First-principles data

When InGaS2 (P-6m2) (on the lattice of InGaSe2) is calculated with HSE06@PBE, the calculated band gap is 1.2 eV.

When Au₃CsIN (P3m1) is calculated with PET-OMAD-S (machine-learned potential), the formation energy is 0.1 eV/atom.

When CsCl-type LaHg (Pm-3m) is calculated with PBE, the density of states within about 0.2 eV of the Fermi level is 1.394 states/eV per atom and the mean Fermi velocity is 3.478 10⁵ m/s.

When AlBNP (P3m1) is calculated with r2SCAN, the lowest optical phonon at the zone centre (negative if imaginary) is 193.4 cm⁻¹.